Compound	Space group	Case	Method	Remark	Surface formation energy [J/m^2]	measured
rutile-type iridium(IV) oxide	-	(100)-oriented surface, 4.5-Å-thick slab	PBE	doubtful: it includes the strain energy of another functional's geometry	1.73	-
4H-gold	-	(0001)-oriented surface, 4.8-Å-thick slab	PBEsol	-	0.94	Au (Fm-3m): mean surface energy 1.39 J/m² (at melting point)
Si2CGe	#31	(100)-oriented surface, 5.2-Å-thick slab	LDA	doubtful: it includes the strain energy of another functional's geometry	1.53	-
RhPb2	I4/mcm	(101) surface, 4.4 Å film	PBE	doubtful: it includes the strain energy of another functional's geometry	0.60	-